## hexagonal Hf5ZrO6 in P-6
optB86b-vdW results
remark: doubtful: it includes the strain energy of another functional's geometry
formation energy referenced to the P-62m phases of ZrO and HfO: -2.249 meV/atom

## hexagonal HfZr5O6 in P-62m
SCAN+rVV10 results
formation energy referenced to the P-62m phases of ZrO and HfO: -4.927 meV/atom